DFT results

Within r2SCAN, Gd2Ge2O7(110) surface (#12) (terminated by 2 O, with Gd beneath, from the bulk band edges) is found to have an ionization potential of 7.01 eV.
A (010)-oriented surface of clinoenstatite (MgSiO3) (terminated by half a layer of O, with MgO beneath, from the bulk band edges) was studied in HSE06, where its ionization potential equals 8.51 eV.
The (11-1) surface of Pb2MoO5 (C2/m) (ending in Pb over O, from the bulk band edges) was studied in HSE06, where its ionization potential equals 5.52 eV.
Within HSE06, monoclinic MnC2O4·2H2O(20-1) surface (terminated by 2 H, with O beneath, from the bulk band edges) is found to have an ionization potential of 5.82 eV.